{"compound": "CuAu-ordered InGaSb₂", "system": "superlattice period 1 + 1", "method": "AM05", "remark": "doubtful", "Hill shear modulus [GPa]": 23.13, "Young's modulus (Voigt–Reuss–Hill average) [GPa]": 59.09, "Poisson's ratio ν_H in the Hill approximation": 0.277, "hardness (Vickers, empirical estimate) [GPa]": 3.493, "isotropic aggregate V_P [km s⁻¹]": 3.693, "transverse wave speed c_T in a polycrystalline solid [km s⁻¹]": 2.051}
{"compound": "FeRuCo2Ni2", "space_group": "Pm", "system": "1 + 1 superlattice", "method": "MACE-MPA-0 (machine-learned potential)", "Hill shear modulus [GPa]": 90.29, "Young's modulus (Voigt–Reuss–Hill average) [GPa]": 233.5}
{"compound": "Ag1 Au1 Cu1 In1", "space_group": "Pmm2, No. 25", "system": "superlattice period 1 + 1", "method": "MACE-MPA-0 (machine-learned potential)", "Hill shear modulus [GPa]": 19.49, "Young's modulus (Voigt–Reuss–Hill average) [GPa]": 54.20, "Poisson's ratio ν_H in the Hill approximation": 0.391, "isotropic aggregate V_P [km s⁻¹]": 3.098, "transverse wave speed c_T in a polycrystalline solid [km s⁻¹]": 1.313, "θ_D from elastic constants [K]": 169.4}
{"compound": "Al2 As1 P1", "space_group": "R3m, No. 160", "system": "superlattice period 1 + 1", "method": "SevenNet-0 (machine-learned potential)", "Hill shear modulus [GPa]": 36.18, "Young's modulus (Voigt–Reuss–Hill average) [GPa]": 94.72, "Poisson's ratio ν_H in the Hill approximation": 0.309, "hardness (Vickers, empirical estimate) [GPa]": 5.463, "isotropic aggregate V_P [km s⁻¹]": 6.605, "transverse wave speed c_T in a polycrystalline solid [km s⁻¹]": 3.472}
{"compound": "Nb1 O8 Ta1 Y2", "space_group": "P1̄, No. 2", "system": "superlattice period 2 + 2", "method": "MACE-MPA-0 (machine-learned potential)", "Hill shear modulus [GPa]": 61.18, "Young's modulus (Voigt–Reuss–Hill average) [GPa]": 159.9, "Poisson's ratio ν_H in the Hill approximation": 0.307, "isotropic aggregate V_P [km s⁻¹]": 5.897, "transverse wave speed c_T in a polycrystalline solid [km s⁻¹]": 3.115, "θ_D from elastic constants [K]": 444.1}
{"compound": "Ag2 Ga1 In1 Se4", "space_group": "P222₁, No. 17", "system": "superlattice period 2 + 2", "method": "SevenNet-0 (machine-learned potential)", "Hill shear modulus [GPa]": 11.47, "Young's modulus (Voigt–Reuss–Hill average) [GPa]": 31.67, "Poisson's ratio ν_H in the Hill approximation": 0.381, "isotropic aggregate V_P [km s⁻¹]": 3.316, "transverse wave speed c_T in a polycrystalline solid [km s⁻¹]": 1.455, "θ_D from elastic constants [K]": 162.1}
{"compound": "TaSnC2", "space_group": "P3m1", "system": "2 + 2 superlattice", "method": "SevenNet-0 (machine-learned potential)", "Hill shear modulus [GPa]": 42.42, "Young's modulus (Voigt–Reuss–Hill average) [GPa]": 116.9, "maximum zone-centre vibrational frequency of the computational cell [1/cm]": 612.9}
{"compound": "Ag1 Na1 Se1", "space_group": "P4/mmm, No. 123", "system": "superlattice period 2 + 2", "method": "SevenNet-l3i5 (machine-learned potential)", "Hill shear modulus [GPa]": 9.58, "Young's modulus (Voigt–Reuss–Hill average) [GPa]": 26.43, "Poisson's ratio ν_H in the Hill approximation": 0.380, "isotropic aggregate V_P [km s⁻¹]": 3.211, "transverse wave speed c_T in a polycrystalline solid [km s⁻¹]": 1.415, "θ_D from elastic constants [K]": 164.2}
{"compound": "Al2 As1 Ga2 P2 Sb1", "space_group": "P4̄, No. 81", "system": "superlattice period 2 + 2", "method": "GFN1-xTB (tight binding)", "Hill shear modulus [GPa]": 30.92, "Young's modulus (Voigt–Reuss–Hill average) [GPa]": 79.93, "Poisson's ratio ν_H in the Hill approximation": 0.293, "hardness (Vickers, empirical estimate) [GPa]": 4.668, "isotropic aggregate V_P [km s⁻¹]": 5.090, "transverse wave speed c_T in a polycrystalline solid [km s⁻¹]": 2.756}
{"compound": "Be4CuCd", "space_group": "F-43m", "method": "SevenNet-0 (machine-learned potential)", "Hill shear modulus [GPa]": 36.88, "Young's modulus (Voigt–Reuss–Hill average) [GPa]": 101.5, "elastic tensor component C11 [GPa]": 187.1, "elastic tensor component C12 [GPa]": 110.1, "elastic tensor component C44 [GPa]": 35.83, "Poisson's ratio ν_H in the Hill approximation": 0.376}
{"compound": "C2 Ta1 V1", "space_group": "Imm2, No. 44", "method": "PET-OMat-S (machine-learned potential)", "Hill shear modulus [GPa]": 137.0, "Young's modulus (Voigt–Reuss–Hill average) [GPa]": 355.2, "maximum zone-centre vibrational frequency of the computational cell [1/cm]": 648.3, "Poisson's ratio ν_H in the Hill approximation": 0.296, "isotropic aggregate V_P [km s⁻¹]": 6.830, "transverse wave speed c_T in a polycrystalline solid [km s⁻¹]": 3.675}
{"compound": "Bi1 Li2 S4 Sb1", "space_group": "P4/mmm, No. 123", "system": "superlattice period 1 + 1", "method": "MACE-MPA-0 (machine-learned potential)", "Hill shear modulus [GPa]": 33.07, "Young's modulus (Voigt–Reuss–Hill average) [GPa]": 84.04, "elastic tensor component C11 [GPa]": 127.0, "elastic tensor component C12 [GPa]": 21.97, "elastic tensor component C13 [GPa]": 23.73, "elastic tensor component C33 [GPa]": 160.6}